At the rev-vdW-DF2 level, monoclinic B2PN (Pm) (remark: doubtful) shows an electron effective mass of 0.55 m_e.